First-principles data

an Ag8 In3(100) slab (C2/m, no. 12) (4.5 Å thick layer) was studied in HSE06, where its average DOS within approximately ±0.2 eV of the Fermi level equals 0.311 states/eV per atom.
A neutral Co-on-Cu antisite in Co7Cu (Fm-3m) (32-atom cell, Cu-rich) was studied in r2SCAN, where its formation enthalpy equals -0.7 eV.
Sn replacing Sb in S1 Sb3 Te4 Y8 (R-3m, no. 166) (sublattice concentration 1/6) was studied in HSE06 (remark: doubtful: it includes the strain energy of another functional's geometry), where its energy of substitution equals 0.8 eV.
Si replacing Te (site 2 of 4) in Bi4 Ge1 Te7 (P-3m1, no. 164) (sublattice concentration 1/21) was studied in LDA (remark: doubtful: it includes the strain energy of another functional's geometry), where its energy of substitution equals 2.1 eV.
Within HSE06, a (100) film of Zr2Sn (about 8 Å thick, with Pb for the outermost Sn) is found to have a calculated bandgap of 0.0 eV.
Within HISS, a Mo1 Ni2 Si2(100) slab (P4/mbm, no. 127) (10.1 Å thick layer) is found to have an average DOS within approximately ±0.2 eV of the Fermi level of 0.364 states/eV per atom.
Within PBEsol, Ag2 Al2 Cu1 (R3m, no. 160) is found to have an average DOS within approximately ±0.2 eV of the Fermi level of 0.235 states/eV per atom, a G_Hill of 44.74 GPa, a Young's modulus (Voigt–Reuss–Hill average) of 118.5 GPa, a second-order elastic constant C11 of 169.3 GPa, a second-order elastic constant C12 of 82.48 GPa and a second-order elastic constant C13 of 77.12 GPa.
Within LDA, Mo8 P5 (Pm, no. 6) is found to have an average DOS within approximately ±0.4 eV of the Fermi level of 0.561 states/eV per atom.
a Ba3 O2(110) slab (I41md, no. 109) (10.9 Å thick layer) was studied in HSE06, where its average DOS within approximately ±0.2 eV of the Fermi level equals 0.396 states/eV per atom.
A neutral H interstitial in TiMo3C2N2 (P3m1) (32-atom cell, from the pure elements) was studied in PBEsol, where its formation enthalpy equals -0.3 eV.
The neutral Au vacancy in Au1 Fe4 Ta1 (F-43m, no. 216) (24-site supercell, all Δμ = 0 relative to the elemental phases) was studied in PBEsol, where its formation enthalpy equals 3.0 eV.
Au replacing Mn in H2 Mn1 O7 P2 (C2/c, no. 15) (sublattice concentration 1/4) was studied in TPSS, where its total spin moment per cell equals 14 μB and its highest spin moment of any atom equals 4.456 μB.